DFT-r2SCAN run on Sr2Pd4Ge3Bi in #115 finished: plasma energy = 4.61 eV, r.m.s. Fermi speed = 6.19 ×10⁵ m/s, interconnect figure of merit ρλ = 15.0 ×10⁻¹⁶ Ω m², lowest Drude plasma frequency = 2.50 eV, largest principal plasma frequency = 5.37 eV, ρ_0λ along the best axis = 11.3 ×10⁻¹⁶ Ω m²
DFT-r2SCAN run on Na4In3NpS8 in #166 finished: saturation magnetisation μ_0M_s = 0.13 T
DFT-r2SCAN run on Hf3Mn7Fe2 in #166 finished: Hf 5d orbital occupancy per atom = 3.2, centroid of the occupied Hf 5d PDOS (E_F = 0) = -2.08 eV, Mn 3d orbital occupancy per atom = 5.7, centroid of the occupied Mn 3d PDOS (E_F = 0) = -2.65 eV, Fe 3d orbital occupancy per atom = 6.9, centroid of the occupied Fe 3d PDOS (E_F = 0) = -2.10 eV
DFT-r2SCAN run on Sc2Hf3TiN6 in #12 finished: closest Hf–N contact distance = 2.21 Å, closest Sc–N contact distance = 2.23 Å, closest Ti–N contact distance = 2.23 Å